DFT results

We ran HSE06 on a complex of arsenic on the silicon site and a missing carbon atom in 4H-SiC (hexagonal Si site plus cubic (k) C site, M(q = +3) = 0 μ_B, M(q = +2) = 1 μ_B) (remark: the pair isn't bound at some charges; such energies were too low in their lab check) and found that its vertical emission energy for radiative capture of an electron by the defect in charge state +3 is 1.87 eV, its vertical electron photoionization energy of the defect in charge state +2 is 2.91 eV, its classical (Franck-Condon) emission energy for radiative hole capture at charge +2 is 0.23 eV and its vertical optical transition energy for hole ionization at q = +3 is 1.27 eV.

When gaseous IrO3⁺ (singlet, cation of: iridium trioxide) is calculated with ωB97X-D3(BJ), the harmonic vibrational frequency of mode 1 of 6 (ascending order) is 179 cm^-1, the harmonic vibrational frequency of mode 2 of 6 (ascending order) is 312 cm^-1, the harmonic vibrational frequency of mode 3 of 6 (ascending order) is 314 cm^-1, the harmonic vibrational frequency of mode 4 of 6 (ascending order) is 1058 cm^-1, the harmonic vibrational frequency of mode 5 of 6 (ascending order) is 1058 cm^-1 and the harmonic vibrational frequency of mode 6 of 6 (ascending order) is 1113 cm^-1.

We ran PBE0-D3(BJ)//ωB97X-D3(BJ) on the reactant-side complex along the gas-phase abstraction path from Al(C2H5)3 + CH3 to Al(C2H4)(C2H5)2 + CH4 (doublet state) (remark: not checked against measurements) and found that its enthalpy minus the summed enthalpies of the isolated reactants, all at 298 K is -68.4 kJ/mol.

When the CH2CO* + O* → CHCO* + OH* step on the (111) surface of Ir is calculated with harmonic transition-state theory on RPBE//rev-vdW-DF2, the log10(kf/s⁻¹) at 200 °C, per site at unit coverages is 3.8, the log10(kf/s⁻¹) at 300 °C, per site at unit coverages is 5.5, the log10(kf/s⁻¹) at 400 °C, per site at unit coverages is 6.8 and the log10(k_rev/s⁻¹) at 300 °C, per site at unit coverages is 3.2.

We ran PBE0-D3(BJ)/SMD//B3LYP-D4 on the oxidation of the Si–Sn bond in the SiGeSn cluster model SiF3-SnH3 by H2O2 in aqueous solution (extra explicit H2O: 3, etchant: 1 mol/L, reaction type: multistep oxidation) (remark: this method missed its lab check) and found that its activation free energy at 25 °C (largest rise from the reactants or any earlier minimum) is 68.5 kJ/mol and its log10 of the pseudo-first-order Eyring rate constant per bond in s⁻¹ at 25 °C and 1 mol/L etchant is 0.8.

We ran transition-state theory on rev-vdW-DF2 with r2SCAN+rVV10's prefactor on a single Ag adatom on bare GaN(10-10) (remark: the same calculation in r2SCAN+rVV10 missed its lab check on barriers) and found that its single-path hopping rate in the most favourable direction at 25 °C is 1.8e+07 s⁻¹, its single-path hopping rate in the most favourable direction at 100 °C is 1.9e+08 s⁻¹, its single-path hopping rate in the most favourable direction at 250 °C is 2.8e+09 s⁻¹ and its single-path hopping rate in the most favourable direction at 400 °C is 1.3e+10 s⁻¹.

We ran PBEsol ΔSCF on r2SCAN+rVV10 geometries on an F atom (in CH2F; bonded to C) of reacted CH2F2 (split into CH2F (on Si) and F (on Si)) on pristine (010) facet of Pnma NiSi (smallest lattice constant b) (coverage 0.89 × 10¹⁴ cm⁻²) (remark: not checked against measurements; the thin slab distorts; the surface is metastable, as it has a lower form; other products may be lower) and found that its F 1s binding energy plus the adsorbate-free surface's work function minus the 1s binding energy of F bonded to C in gaseous CH2F2 is -3.57 eV.

We ran harmonic transition-state theory on RPBE//rev-vdW-DF2 on RuO4* → RuO3* + O* on Ru(0001) precovered with 11.8 H/nm² (simulation cell of 1.02 nm² in the surface plane) (remark: may be too fast, as any rise to the separated fragments isn't counted) and found that its log10 of the reactive sticking coefficient at 300 °C, neglecting site blocking by the layer is 0.0.

We ran rev-vdW-DF2 on the loss of one H atom from adsorbed CH3NH2 to the Mo(110) surface, leaving CH2NH2* and H* (remark: this method missed its lab check) and found that its activation energy (Ea) relative to the adsorbed reactant state is 0.70 eV and its ETS relative to the gas-phase reactant is -0.59 eV.

We ran PBEsol on wurtzite AlN with 33.3% Gd on the cation sublattice (biaxially strained (+2%) (0001) film, single Al32Gd16N48 SQS, coherent polarization reversal through the layered hexagonal phase) (remark: the same calculation in r2SCAN+rVV10 missed its lab check; real films switch at far lower fields) and found that its theoretical intrinsic coercivity from the steepest slope of the polarization-reversal path, forward is 23.4 MV/cm and its backward intrinsic coercive field (maximum-slope estimate from the switching path) is 23.8 MV/cm.

When IrCp(CO) adsorbed on Si-terminated IrSi(011) (axes b < a < c) is calculated with rev-vdW-DF2 (remark: some starts fell apart, so it may be short-lived), the q_ads (Bader) is -0.47 e, the work function change upon adsorption at one adsorbate per 1.57 nm² is -0.43 eV and the largest harmonic frequency of the adsorbed species is 3112 cm^-1.

We ran HSE06 on r2SCAN+rVV10 geometries on Zr-doped t-HfO2 (P42/nmc, 50% Zr on cation sites) (fully relaxed Hf16Zr16O64 supercell, one special quasi-random structure) and found that its calculated E_gap (counting any defect levels) is 6.0 eV.

When S substituting for Al at the (211) twin boundary in θ-CuAl2 (Γ = 1/0.74 atoms/nm²) is calculated with r2SCAN (remark: not checked against measurements; the solute relaxes over 1 Å off that site), the E_seg,min (from a substitutional site in bulk CuAl2, negative if bound) is -0.37 eV.

When the gas-phase reaction Al(CH3CH(CH2)CH3)2(acac) → Al(CH3CH(CH2)CH3)(CH3CHCH2)(acac) + CH3 (acac: acetylacetonate) is calculated with r2SCAN+rVV10//PBE0-D3(BJ) (remark: not checked against measurements), the reaction enthalpy ΔrH at T = 298 K is 309.2 kJ/mol.

When the Si-Ge bond-breaking step in wet etching of SiGe (modeled by the Si(GeH3)2F-GeH3 cluster) by liquid water (3 additional explicit water molecules, pure water, associative mechanism) is calculated with r2SCAN-D4/SMD//B3LYP-D4 (remark: this method missed its lab check), the ΔG(separated reactants → product complex) at 25 °C is -57.5 kJ/mol.

We ran r2SCAN+rVV10 on C2/m β-Ga2O3 as a free-standing (-201) film of 6 cation layers (indexed on a 12.2 × 3.0 × 5.8 Å cell, 2×1 cell, with 1 × (3 O replaced by 2 N) on each face per 45 Å² cell) (remark: the same calculation in HSE06 missed its lab check; the k-mesh can miss a band edge) and found that its ionization energy from the bulk VBM averaged over both surfaces is 7.54 eV.

When zinc- and hafnium-codoped wurtzite Al0.67Sc0.33N, with 8.33% and 8.33% of cation sites occupied, respectively (0 GPa, Al24Sc16Hf4Zn4N48 quasirandom supercell, single configuration, one polar domain) is calculated with r2SCAN (remark: the same calculation in r2SCAN+rVV10 missed its lab check; uncertain, as one strain is very soft; functionals disagree widely), the piezoelectric strain coefficient d33 is 39.7 pm/V.

We ran HSE06 on La5Ru3Al2 (space group I2_13) (r2SCAN-relaxed structure) and found that its ballistic-limit conductance per cross-sectional area, current crossing the (001) plane is 0.223 ×10¹⁵ S/m², its ballistic-limit conductance per cross-sectional area, current crossing the (110) plane is 0.222 ×10¹⁵ S/m² and its ballistic-limit conductance per cross-sectional area, current crossing the (111) plane is 0.222 ×10¹⁵ S/m².

When Pca2₁ HfO2 with 75% Zr on the cation sites (zero external stress, single Zr24Hf8O64 SQS cell, concerted ferroelectric switching via tetragonal geometry) is calculated with r2SCAN+rVV10 (remark: not checked against measurements), the activation barrier for ferroelectric switching is 51.6 meV per formula unit, the energy difference between the reversed and initial states at fixed dopant positions is 0.0 meV per formula unit and the Ps along c (ΔP/2) is 53.7 μC/cm².

When the reaction [C2H5O]* + Mo(CO)6 → [C2H5O]Mo(CO)5* + CO at a full inhibitor layer of ethanol (bound by EtOH → C2H5O* + ½ H2; 6.7 per nm²), less one molecule per cell, on clean W(110) (cell footprint 1.48 nm², gas pressure set to 10 Pa) is calculated with transition-state theory on rev-vdW-DF2//r2SCAN+rVV10 (remark: not checked against measurements; from a constrained structure, not a true saddle; the reference layer relaxed to a lower form; with estimated vibrations), the log10 of the rate constant from the adsorbed state in s⁻¹ at 250 °C is -28.4.

We ran LAK on r2SCAN geometries on an O atom (bonded to 3 In and 1 Zn; 3.68 Å from the defect) at an O vacancy holding two H (charge +2; as one H on metal and a hydroxyl; the missing O was bonded to 3 In and 1 Ga; nearest metals Ga at 1.8 Å, In at 2.3 Å, In at 2.3 Å, In at 2.3 Å and In at 3.5 Å) in amorphous oxide with a metal composition of In:Ga:Zn = 5:1:3 (remark: such values missed their lab check; a learned potential made the glass) and found that its C_Q(¹⁷O) is 3.24 MHz.

When a 4-layer MoS2 vdW stack with AbA/BcB/CaC/AcA interlayer registry (stacking listed bottom to top, anions in uppercase) is calculated with r2SCAN+rVV10 (remark: not checked against measurements), the calculated E_gap is 1.1 eV.

When an isolated slab with 8 metal-atom layers built from bulk ferroelectric Pca21 ZrO2 in the (010) orientation (polar axis along c, in-plane lattice parameters relaxed, areas refer to the as-cut cell, clean surfaces) is calculated with HSE06 on r2SCAN+rVV10 geometries (remark: not checked against measurements; the k-mesh can miss a band edge), the mean electron affinity χ of the two faces, referenced to the bulk conduction band minimum is 2.92 eV.

When Hf(OMe)4 adsorbed on Si(100)-(2×1), with one H on each dimer atom (molecular adsorbate, areal density 0.85 nm⁻²) is calculated with r2SCAN+rVV10 (remark: not checked against measurements; counts from the monomer, though the vapour can be largely dimers), the energy of adsorption, negative when adsorption is favorable is -0.49 eV.

We ran PBEsol on a superlattice built from repeated rutile TiO2/ZrO2 (100) bilayers (cation planes per layer: 2/2, stress: zero, SG Pc, axes: ideal rutile) (remark: not checked against measurements; undoped rutile TiO2 comes out much too soft) and found that its avg. Ti polar shift ∥ a is 0.000 Å, its mean Ti polar displacement ⟨ub⟩ is 0.007 Å and its average polar displacement of Ti along c is 0.241 Å.

When SiH3Cl adsorbed on bare TiN(100) (coverage 0.86 per nm², intact) is calculated with vdW-DF2 (remark: the same calculation in r2SCAN+rVV10 missed its lab check; the program warned about an electronic state; at best metastable, as a reacted form is lower in r2SCAN+rVV10), the energy of adsorption, negative when adsorption is favorable is -0.37 eV.

We ran transition-state theory on r2SCAN+rVV10 on the reaction O-H* + MoO2Cl2 → O-MoO2Cl* + HCl at a full inhibitor layer of butanethiol (bound by BuSH + OH* → C4H9S* + H2O; 2.7 per nm²), less one molecule per cell, on amorphous TiO2 film surface with an areal OH density of 4.1/nm² (cell footprint 1.46 nm², gas pressure set to 10 Pa) (remark: not checked against measurements; one patch of a glass that a learned potential made; with estimated vibrations) and found that its log10 of the prefactor of the reaction from the adsorbed state in s⁻¹ at 400 °C is 13.2 and its log10 of the rate constant from the adsorbed state in s⁻¹ at 400 °C is 4.5.

We ran HSE06 on r2SCAN geometries on an In atom (bonded to 6 O; 3.99 Å from the defect) at an O vacancy (charge 0; the missing O was bonded to 4 In; nearest metals In at 2.0 Å, In at 2.1 Å, In at 2.3 Å, In at 2.4 Å and In at 3.5 Å) in amorphous In-Zn oxide (In:Zn = 5:1) (remark: such values missed their lab check, which had only other elements; a learned potential made the glass; it may ionize in a larger cell) and found that its ¹¹⁵In quadrupolar coupling constant C_Q is -149 MHz.

We ran r2SCAN+rVV10 on zinc blende GaN with Ca on 4.17% of the cation sites and Zr on 4.17% of the cation sites (stress-free, one quasi-random Ga44Ca2Zr2N48 cell) and found that its volume/cation is 23.40 Å³.

We ran r2SCAN+rVV10//rev-vdW-DF2 on the reaction Al(dmap)(CH3)* → Al(dmap)* + CH3* on Cu(111) (dmap: 1-dimethylamino-2-propoxide) (remark: this method puts whole depositions too far uphill) and found that its ΔE_rxn (species adsorbed separately) is 0.36 eV.

When gaseous MnOF⁻ (anion of: fluorooxomanganese) is calculated with ωB97M-V//ωB97X-D3(BJ), the ground-state multiplicity is 6.

We ran r2SCAN-D4//ωB97X-D3(BJ) on the gas-phase dissociation TeOBr → TeO + Br (remark: not checked against measurements) and found that its ΔE_diss(0 K) is 2.16 eV.